Calculated properties

the transfer of one oxygen atom from HCHO* to the surface, leaving CH2*, on Ru(0001) initially covered with 1.9 EtCp groups/nm² (simulation cell of 1.59 nm² in the surface plane) was studied in harmonic transition-state theory on optB88-vdW//rev-vdW-DF2 (remark: the same calculation in rev-vdW-DF2 missed its lab check on clean surfaces' barriers; any barrier to entering the layer is left out), where its log10 of the reaction probability per collision from the gas (300 °C, if the layer doesn't block it) equals -0.3.
the decomposition of surface-bound MoCl5 to surface-bound MoCl4 and Cl on Mo(110) with 10.7 coadsorbed Si atoms per nm² (simulation cell of 1.12 nm² in the surface plane) was studied in harmonic transition-state theory on r2SCAN+rVV10//rev-vdW-DF2 (remark: the same calculation in rev-vdW-DF2 missed its lab check on clean surfaces' barriers; no saddle, as the path falls straight to the products; may be too fast, as any rise to the separated fragments isn't counted), where its log10 of the reaction probability per collision from the gas (300 °C) equals 0.0.
CH3CHCH2(ads) → CH2CHCH2(ads) + H(ads) on Rh(111) at a CH3C precoverage of 4.0 nm⁻² (simulation cell of 1.01 nm² in the surface plane) was studied in harmonic transition-state theory on optB88-vdW//rev-vdW-DF2 (remark: the same calculation in rev-vdW-DF2 missed its lab check on clean surfaces' barriers; any barrier to entering the layer is left out), where its log10 of the reaction probability per collision from the gas (300 °C, if the layer doesn't block it) equals 0.0.
the reaction Al(CH3CH(CH2)CH3)3* → Al(CH3CH(CH2)CH3)2* + CH3CH(CH2)CH3* on Al-terminated θ-CuAl2(001) precovered with 1.6 CH3CH(CH2)CH3 per nm² (simulation cell of 1.83 nm² in the surface plane) was studied in harmonic transition-state theory on optB88-vdW//rev-vdW-DF2 (remark: the same calculation in rev-vdW-DF2 missed its lab check on clean surfaces' barriers; counts from the reactant's rearranged layer; the top may be too high, as its layer is in a higher form than the reactant's; no saddle, as the path falls straight to the products; may be too fast, as any rise to the separated fragments isn't counted), where its log10 of the reaction probability per collision from the gas (300 °C, if the layer doesn't block it) equals 0.0.
Within harmonic transition-state theory on RPBE//rev-vdW-DF2, splitting of (CH3)2NNH2* into N(CH3)2* and NH2* on the (111) face of iridium with preadsorbed fluorine at 9.7 × 10¹⁴ cm⁻² (simulation cell of 1.03 nm² in the surface plane) (remark: the barrier may be too low, as DFT didn't follow the whole path; any barrier to entering the layer is left out) is found to have a log10 of the reaction probability per collision from the gas (300 °C, if the layer doesn't block it) of 0.0.
the reaction Mo(N(CH3)2)4* → Mo(CH3NCH2)(N(CH3)2)3* + H* on Si-terminated tetragonal MoSi2(112) precovered with 15.7 Si per nm² (1.65 nm² cell) was studied in harmonic transition-state theory on rev-vdW-DF2 (remark: this method missed its lab check on clean surfaces' barriers; the barrier may be too high, as the path starts above the reactants' lowest state; the layer rearranges into a lower form than its reference; the search may have missed a lower arrangement of the layer; the layer is metastable; may be too fast, as any rise to the separated fragments isn't counted), where its log10 of the reaction probability per collision from the gas (300 °C) equals 0.0.
the reaction AlH2(CH3)* → AlH(CH3)* + H* on Al/Ir-terminated IrAl(110) was studied in harmonic transition-state theory on rev-vdW-DF2 (remark: this method missed its lab check on barriers), where its log10 of the reaction probability per collision from the gas (300 °C) equals 0.0.
hydrogen loss from adsorbed SiH4 (SiH4* → SiH3* + H*) on the Si-terminated C54-TiSi2(111) slab carrying 4.4 preadsorbed CH3CH(CH3)O/nm² (simulation cell of 1.36 nm² in the surface plane) was studied in harmonic transition-state theory on r2SCAN+rVV10//rev-vdW-DF2 (remark: the same calculation in rev-vdW-DF2 missed its lab check on clean surfaces' barriers; the layer has a lower arrangement that the search missed; the surface itself rearranges; counts from the reactant's rearranged layer; the top may be too high, as its layer is in a higher form than the reactant's; the search may have missed a lower arrangement of the layer), where its log10 of the reaction probability per collision from the gas (300 °C, if the layer doesn't block it) equals -8.0.